Computed values

When SnGe2Si2 (Cm) is calculated with r²SCAN, the frequency of the lowest Γ-point optical mode (negative values denote imaginary frequencies) is 55.81 cm-1.